{"formula": "ScCoCuIn", "sg": "F-43m", "case": "(110) surface, 6.6 Å film", "xc": "MACE-MPA-0 (machine-learned potential)", "surface energy σ [J m⁻²]": 1.23}
{"formula": "Ti2HfMoC4", "sg": "C2/m", "case": "(010) surface, 6.2 Å film", "xc": "r²SCAN+SOC", "remark": "doubtful: it includes the strain energy of another functional's geometry", "surface energy σ [J m⁻²]": 3.28}
{"formula": "V5GaAl2 intermetallic", "sg": "I4/mmm, tetragonal", "case": "(100)-oriented surface, t_film = 7.3 Å", "xc": "HSE06", "remark": "doubtful: it includes the strain energy of another functional's geometry", "surface energy σ [J m⁻²]": 2.16}
{"formula": "yttrium rhodium aluminum germanide (Y2RhAl4Ge2)", "sg": "I4/mmm, tetragonal", "case": "(001)-oriented surface, t_film = 9.8 Å", "xc": "r2SCAN", "surface energy σ [J m⁻²]": 1.04}
{"formula": "TlPO3", "sg": "P21/c, monoclinic", "case": "(001)-oriented surface, t_film = 12.1 Å", "xc": "N12", "remark": "doubtful: it includes the strain energy of another functional's geometry", "surface energy σ [J m⁻²]": 0.08}
{"formula": "CaMg4Pd2 intermetallic", "sg": "P42/mnm, tetragonal", "case": "(001)-oriented surface, t_film = 11.0 Å", "xc": "SCAN+rVV10", "remark": "doubtful: it includes the strain energy of another functional's geometry", "surface energy σ [J m⁻²]": 1.09}
{"formula": "barium nickel tin germanide (BaNiSnGe2)", "sg": "I4mm, tetragonal", "case": "(100)-oriented surface, t_film = 9.1 Å", "xc": "r2SCAN", "surface energy σ [J m⁻²]": 0.67}
{"formula": "LuPO4", "sg": "I41/a, tetragonal", "case": "(001)-oriented surface, t_film = 13.7 Å", "xc": "LDA", "remark": "doubtful: it includes the strain energy of another functional's geometry", "surface energy σ [J m⁻²]": 1.06}
{"formula": "LaV6Sn6 intermetallic", "sg": "P6/mmm, hexagonal", "case": "(10-11)-oriented surface, t_film = 12.7 Å", "xc": "r2SCAN", "surface energy σ [J m⁻²]": 1.40}
{"formula": "orthorhombic perovskite CaIrO3", "case": "(001)-oriented surface, t_film = 7.9 Å", "xc": "SevenNet-l3i5 (machine-learned potential)", "surface energy σ [J m⁻²]": 1.10}
{"formula": "Ru3CoNi2 intermetallic", "sg": "Cm, monoclinic", "case": "(010)-oriented surface, t_film = 7.8 Å", "xc": "MACE-MPA-0 (machine-learned potential)", "surface energy σ [J m⁻²]": 2.54}
{"formula": "TiIr2RhAl4 intermetallic", "sg": "R-3m, rhombohedral", "case": "(11-20)-oriented surface, t_film = 10.7 Å", "xc": "HISS", "remark": "not the ground state; doubtful: it includes the strain energy of another functional's geometry", "surface energy σ [J m⁻²]": 1.90}
{"formula": "magnesium lead tin sulfide (Mg2Pb2SnS5)", "sg": "R-3m, rhombohedral", "case": "(11-20)-oriented surface, t_film = 3.9 Å", "xc": "PBEsol", "surface energy σ [J m⁻²]": 0.26}
{"formula": "iron bismuth hafnium oxide (FeBi2HfO6)", "sg": "P21/c, monoclinic", "case": "(010)-oriented surface, t_film = 9.0 Å", "xc": "PET-OMat-S (machine-learned potential)", "surface energy σ [J m⁻²]": 0.72}
{"formula": "manganese silver aluminum sulfide (Mn2Ag2AlS6)", "sg": "C2/m, monoclinic", "case": "(110)-oriented surface, t_film = 9.7 Å", "xc": "r2SCAN", "remark": "doubtful: it includes the strain energy of another functional's geometry", "surface energy σ [J m⁻²]": 0.50}
{"formula": "Sc2SiSe", "sg": "R-3m, rhombohedral", "case": "(11-20)-oriented surface, t_film = 3.8 Å", "xc": "HSE06", "remark": "doubtful: it includes the strain energy of another functional's geometry", "surface energy σ [J m⁻²]": 1.11}